Simulation summary

the TaCoNi2 (1 0 0) surface (I-4m2) (film 3.6 angstroms in thickness) was studied in EAM (force field), where its surface energy σ equals 2.22 J m⁻².
Within DFT (PBEsol), a (11-20) film of LaZrPd2Sb2 (about 9 Å thick (on the ordered crystal's own axes), with Lu for the outermost La) is found to have an average nearest-neighbour interatomic distance of 2.734 Å, a thickness between the outermost atoms of 7.414 Å and a separation between a replacement atom and the closest atom in the rest of the thin film of 2.962 Å.